In4NP2Sb (space group P3m1, No. 156), P3m1 order with 10% unlike pairs by LDA (remark: doubtful: it includes the strain energy of another functional's geometry) → energy measured from that of the P3m1 ordering with an unlike-pair fraction of 40% -9.776 meV atom⁻¹